Calculated properties

Within DD-PBE0 on HSE06 geometries, Se on C's site in 4H-SiC (space group P63mc) (4H polytype, charge +1, spin 1/2, on the hexagonal site of C, about Cs symmetry, nucleus: Se with 4 Si at 2.24 to 2.35 Å, part of the defect, 2.35 Å from the atom with the most spin) (remark: the isotropic part lacks core polarization) is found to have a ⁷⁷Se isotropic hyperfine constant a$_{iso}$ of 290 MHz and an anisotropic ⁷⁷Se hyperfine coupling constant b (A∥ = a + 2b) of 6.60 MHz.
Within DD-PBE0 on HSE06 geometries, the Se–H complex ($\mathrm{Se_{As}}$–$\mathrm{H_{i}}$) in cubic gallium monoarsenide (charge +1, spin 1/2, about C3v symmetry, nucleus: Se with 1 H at 1.76 Å and 3 Ga at 2.52 to 2.53 Å, part of the defect and with the most spin) (remark: this charge is never the stable one; the isotropic part lacks core polarization) is found to have a ⁷⁷Se isotropic hyperfine constant a$_{iso}$ of 256 MHz and an anisotropic ⁷⁷Se hyperfine coupling constant b (A∥ = a + 2b) of 188 MHz.
Within HSE, Se on the Si site (SeSi) in zinc blende Si$_{0.5}$Ge$_{0.5}$ (space group F$\bar{4}$3m) (an ordered alloy, charge +1, spin 1/2, about Td symmetry, nucleus: Se with 4 Ge at 2.59 to 2.60 Å, part of the defect, 2.59 Å from the atom with the most spin) (remark: the isotropic part lacks core polarization; in a test radical the isotropic part was over 25% off the all-electron value) is found to have a ⁷⁷Se isotropic hyperfine constant a$_{iso}$ of 2095 MHz and an anisotropic ⁷⁷Se hyperfine coupling constant b (A∥ = a + 2b) of 0.00 MHz.